Calculated properties

oxygen-vacancy–chlorine complex near the interface of SiO2-capped polar GaN, GaN(0001)/a-SiO2, Ga face, interface 1, distance 0.7 Å into a-SiO2 | TASK (remark: one site in one model; a metastable level in HSE06; includes a wider rearrangement of the stack; the same calculation in HSE06 missed its lab check) | 0/-1 CTL relative to the GaN VBM: 2.18 eV